Simulation summary

Ru(0001), with a full layer of H in fcc hollows, N atom (in C11H24HfN3, which has no bond to the surface; bonded to H, 2 C and Hf) of reacted HfCp(NMe2)3 (turned into C11H24HfN3 (with H from the slab, with no bond to the surface)), coverage 0.99 per nm² by RPBE ΔSCF on r2SCAN+rVV10 geometries (remark: not checked against measurements; other products may be lower; the hole is probably overscreened in this small cell; a charge-transfer final state, so the main line may lie higher) => shift in nitrogen 1s binding energy from that of nitrogen bonded to 2 C and Hf in cyclopentadienyltris(dimethylamido)hafnium vapour, on adding the work function of the surface without the adsorbate 2.85 eV
fluorinated monoclinic HfO2(001), with 7.6 bridging F per nm², etch step *HfF2 + *O + HF(g) + HF(g) → *HfF2-F + *O-H + HF(g) (HF splitting its H-F bond over HfF2 and O, with a second HF as the proton's relay), surface unit cell of 1.06 nm² by r2SCAN+rVV10 (remark: not checked against measurements; no saddle was found; the barrier from the intact adsorbed state is unknown; the surface is metastable, as it has a lower form) => activation energy referenced to the starting configuration of the path 0.00 eV, overall activation barrier including product desorption (maximum energy increase from any state to a subsequent one) 0.62 eV